First-principles data

amorphous Sn17.2In10.1Al6Zn4.1O62.6
functional: r²SCAN+rVV10
remark: a learned potential made the glass
vibrational specific heat (harmonic, T = 100 K): 0.168 J g⁻¹ K⁻¹
vibrational specific heat (harmonic, T = 150 K): 0.252 J g⁻¹ K⁻¹
vibrational specific heat (harmonic, T = 200 K): 0.318 J g⁻¹ K⁻¹
vibrational specific heat (harmonic, T = 250 K): 0.368 J g⁻¹ K⁻¹
vibrational specific heat (harmonic, T = 300 K): 0.405 J g⁻¹ K⁻¹
vibrational specific heat (harmonic, T = 400 K): 0.452 J g⁻¹ K⁻¹

amorphous B16.6Si11.2Zr8.3O63.9
functional: r²SCAN+rVV10
remark: a learned potential made the glass
vibrational specific heat (harmonic, T = 500 K): 0.849 J g⁻¹ K⁻¹
vibrational specific heat (harmonic, T = 600 K): 0.907 J g⁻¹ K⁻¹